First-principles data

yttrium interstitial in amorphous SiO$_2$, defect charge +3, E$_F$ at mid-gap, mean over cells (lowest-energy site in each) by DD-PBE0 on r2SCAN geometries (remark: not checked against measurements; a learned potential made the glass) → solution energy (against a free Y atom) -4.99 eV
an extra Al atom in amorphous Al3O3N, charge +1, Fermi level at mid-gap, mean over cells' lowest sites by DD-PBE0 on r2SCAN geometries (remark: not checked against measurements; a learned potential made the glass) → solution energy (against a free Al atom) -3.31 eV
an extra Mg atom in phosphosilicate glass with one P to eight Si, charge +1, Fermi level at mid-gap, mean over cells' lowest sites by DD-PBE0 on r2SCAN geometries (remark: not checked against measurements; the glass is a bond-switching model) → solution energy (against a free Mg atom) -2.21 eV
aluminum (Al) (Fm$\bar{3}$m), bound vacancy–boron pair, B coordinated by 5 Al, vacancy formation energy included, B from B$_2$H$_6$ releasing H$_2$ by PBEsol on rescaled r2SCAN geometries (remark: not checked against measurements) → solution energy (without zero-point energy) 2.20 eV, solution energy (with zero-point energy from r2SCAN) 1.86 eV
interstitial Ir in organosilicate glass (SiCOH) with a CH3/Si ratio of 2/3, defect charge +2, E$_F$ at mid-gap, mean over cells (lowest-energy site in each) by PBEsol on r2SCAN geometries (remark: not checked against measurements; the glass is a bond-switching model) → solution energy (against bulk Ir) 8.03 eV, solution energy (against a free Ir atom) -0.34 eV
IrO2 (P42/mnm), H trapped at a vacancy of O, H next to 3 Ir and 1 O, including the vacancy's formation, H taken from H2 gas, removed O referred to the pure element by DFT (r2SCAN) (remark: not checked against measurements) → solution energy (without zero-point energy) 2.80 eV, solution energy (with zero-point energy) 2.84 eV
Si$_{30}$C$_{10}$O$_{55}$H$_{30}$ supercell representing OSG (SiCOH) with 1 terminal methyl per 3 Si, one triplet O2 molecule, most favorable site in one cell, center to nearest glass atom 2.56 Å before insertion, shortest contact after insertion 2.65 Å for O–H by r2SCAN on r2SCAN+rVV10 geometries (remark: not checked against measurements; the glass is a bond-switching model; the search can miss sites where the gas takes an electron or reacts) → solution energy (from the free gas, negative if bound) -0.08 eV
sodium interstitial in amorphous Ti$_{42}$Si$_8$N$_{50}$, relaxed from the largest voids, site-averaged by PBEsol on r2SCAN geometries (remark: not checked against measurements; a learned potential made the glass) → solution energy (against bulk Na) -0.41 eV
ZrSi2 (Cmcm), H trapped at a vacancy of Zr, H next to 1 Si and 1 Zr, including the vacancy's formation, H taken from H2 gas, removed Zr referred to the pure element by RPBE on rescaled r2SCAN geometries (remark: not checked against measurements; it has a very soft mode at the vacancy, so its vibrations are rough) → solution energy (with zero-point energy from r2SCAN) 4.04 eV
ruthenium interstitial in amorphous GeSe$_2$, charge 0 e, most stable site in each amorphous cell, cell-averaged by DD-PBE0 on r2SCAN geometries (remark: not checked against measurements; a learned potential made the glass; the guest binds to a flaw of the glass in some cells) → solution energy (against a free Ru atom) -6.20 eV
titanium trialuminide (TiAl$_3$) (I4/mmm), one B atom captured by the Al monovacancy, the lowest of the inequivalent Al sites, B next to 4 Ti and 8 Al, including the vacancy's formation, B taken from α-rhombohedral B, removed Al referred to the pure element by RPBE on rescaled r2SCAN geometries (remark: not checked against measurements) → solution energy (without zero-point energy) 1.66 eV
Si$_{28}$B$_{24}$N$_{54}$C$_8$H$_{10}$ model of amorphous SiBCN with 8 at.% hydrogen, one Ar atom, most favorable site in one cell, center to nearest glass atom 3.04 Å before insertion, shortest contact after insertion 3.03 Å for Ar–H by PBE0-D3(BJ) on r2SCAN+rVV10 geometries (remark: not checked against measurements; the glass is a bond-switching model) → solution energy (from the free gas, negative if bound) -0.27 eV
cobalt disilicide (CoSi$_2$) (Fm$\bar{3}$m), Ta-for-Co substitution, Δμ$_i$ ≤ 0 and vacancy E$_f$ ≥ 0 as the only bounds on the rich limits, no limits from other compounds by PBEsol on r2SCAN geometries (remark: not checked against measurements) → solution energy (Co-rich, Ta from bulk Ta) 3.18 eV, solution energy (Si-rich, Ta from bulk Ta) 1.44 eV
Ir_i in a-SiCN:H ([H] = 39 at.%), defect charge +2, E$_F$ at mid-gap, mean over cells (lowest-energy site in each) by DD-PBE0 on r2SCAN geometries (remark: not checked against measurements; the glass is a bond-switching model; the glass settled further in some cells) → solution energy (against a free Ir atom) -2.07 eV
tungsten carbide (WC) (P$\bar{6}$m2), interstitial O, O absorbed from O$_2$ gas into its preferred site, coordinated to 3 W and 6 C by r2SCAN+rVV10 on rescaled r2SCAN geometries (remark: not checked against measurements) → solution energy (without zero-point energy) 1.92 eV, solution energy (with zero-point energy from r2SCAN) 2.01 eV
iridium interstitial in amorphous HfO$_2$, defect charge +1, E$_F$ at mid-gap, mean over cells (lowest-energy site in each) by r2SCAN+rVV10 on r2SCAN geometries (remark: not checked against measurements; a learned potential made the glass; the glass settled further in some cells) → solution energy (against bulk Ir) 2.60 eV, solution energy (against a free Ir atom) -4.98 eV